Computed values

Calculations on the (110) surface of Co2MnGe (Fm-3m) (slab: large) with r2SCAN yield a r²SCAN ΔE_ads(H) of -0.92 eV, a r²SCAN ΔE_ads(N) of -0.95 eV and a hydrogen adsorption energy minus nitrogen adsorption energy with the r2SCAN meta-GGA functional of 0.02 eV.
Calculations on TiMoCrAl2C2 (R3m, #160) with r2SCAN yield a heat of formation of -0.41 eV atom⁻¹.
Calculations on HfSn4O10 (Cmmm) with HSE06 yield a calculated energy gap of 3.08 eV.
With r2SCAN+rVV10, we obtain for Ti2Ru4SnSi (I4_1/amd, #141) an average volume per atom of 14.2 Å³ per atom.
With r2SCAN+rVV10, we obtain for Si3C2S2 (P-4m2) a modulus of rigidity of 47 GPa and a modulus of elasticity of 114 GPa.
With the study of adsorption in HSE06 (starting from r2SCAN's structures), we obtain for the (100) facet of ScInAl2O6 (P2_1/m, #11) an E_ads(F) from HSE06 of 2.78 eV.
Calculations on Bi2CdO4 (C2/m) with HSE06 yield a calculated energy gap of 3.16 eV.
With r2SCAN, we obtain for ZnGa11N12H (P31m, #157) (ISPIN = 1) a heat of formation of -0.55 eV atom⁻¹.
With r2SCAN, we obtain for MgAl2Si2O8 (Cmce, #64) a self-trapping energy of the hole polaron of 0.82 eV and a self-trapped hole level depth of 2.40 eV.
Calculations on Sc2TeSe (R-3m, #166) with r2SCAN yield a modulus of rigidity of 37 GPa and a modulus of elasticity of 95 GPa.
With r2SCAN, we obtain for the (111) surface of CaAl2S4 (Pnma) a surface energy per unit area of 0.65 J/m2.
Calculations on the (112) facet of TiPt2Zn (I4/mmm, #139) with r2SCAN yield a surface energy per unit area of 1.68 J/m2.
With r2SCAN, we obtain for Ta4C3N (Pm-3m, #221) an average volume per atom of 11.0 Å³ per atom.
With r2SCAN+rVV10, we obtain for the (110) surface of In7AlP8 (F-43m) (another cut) a surface energy per unit area of 1.04 J/m2.
Calculations on the (0001) facet of SrZr(BO3)2 (R-3, #148) with r2SCAN yield an IP of 4.73 eV.
With r2SCAN, we obtain for NaRh4Si3 (P4/mmm, #123) a modulus of rigidity of 52.7 GPa and a modulus of elasticity of 141 GPa.